Simulation summary

## LaPt3Si [P4mm]
DFT-r2SCAN results
energy of formation: -1.18 eV/atom

## double perovskite Ca2NbO6Sc
DFT-r2SCAN results
energy of formation: -3.42 eV/atom

## CdCu2Se2SiTe2 [C2, no. 5]
DFT-r2SCAN results
energy of formation: -0.34 eV/atom

## hexagonal GaMnPt [P63/mmc, no. 194]
DFT-r2SCAN results
energy of formation: -0.66 eV/atom

## CoSn2Tb [P21/m, no. 11]
DFT-r2SCAN results
energy of formation: -0.40 eV/atom

## Al2O3 [R-3, no. 148]
DFT-r2SCAN results
energy of formation: -3.22 eV/atom
experiment: Al2O3 (rhombohedral, R-3c): formation enthalpy = -1675.7 kJ/mol (298 K)

## Au3CsK2Sb2 [R-3m, no. 166]
r2SCAN+rVV10 results
energy of formation: -0.54 eV/atom

## YMn8Ga4 [I-4m2]
DFT-r2SCAN results
energy of formation: -0.18 eV/atom

## Li2Mn3O8Ti [C2/m, no. 12]
r2SCAN+U results
energy of formation: -2.35 eV/atom

## TlBi2F7 [P21/c]
r2SCAN+rVV10 results
energy of formation: -2.48 eV/atom

## InNTi2 MAX phase
DFT-r2SCAN results
energy of formation: -1.22 eV/atom

## Ni3AlO6 [P-3m1]
DFT-r2SCAN results
energy of formation: -1.58 eV/atom

## larnite (Ca2O4Si)
DFT-r2SCAN results
energy of formation: -3.31 eV/atom
experiment: formation enthalpy = -538 kcal/mol (β, single crystal, 298 K)

## La2O6W [I-42m, no. 121]
DFT-r2SCAN results
energy of formation: -3.17 eV/atom
experiment: La2O6W (phase not stated): formation enthalpy = -2807 kJ/mol

## As4GeHg2Si [I-4, no. 82]
HSEsol results
energy of formation: -0.06 eV/atom

## BV2 [I4/mcm, no. 140]
DFT-r2SCAN results
energy of formation: -0.61 eV/atom